Computed values

We ran LAK on r²SCAN geometries on an In atom (bonded to 6 O; 3.59 Å from the defect) at an O vacancy (charge +2; the missing O was bonded to 1 In, 1 Ga and 2 Zn; nearest metals Zn at 2.2 Å, Zn at 2.4 Å, In at 2.4 Å, Ga at 3.0 Å and In at 3.6 Å) in amorphous InGaZnO4 (a-InGaZnO4) (remark: such values missed their lab check, which had only other elements; a learned potential made the glass; includes a lasting rearrangement of the glass) and found that its ¹¹⁵In C_Q is -235 MHz.